trigonal ordered BiTeI₀.₅Cl₀.₅ in P3m1
functional: DFT-LDA
theoretical lowest direct bandgap: 0.919 eV